Simulation summary

low-density non-crystalline InGaZnO₄ (mass density 5.53 g/cm³), In atom (bonded to 4 O at 2.04 to 2.11 Å), non-defective cell, melt-quench realization 6
functional: r²SCAN
remark: such values missed their lab check, which had only other elements; a learned potential made the glass
QCC C_Q for In-115: -187 MHz
η_Q: 0.19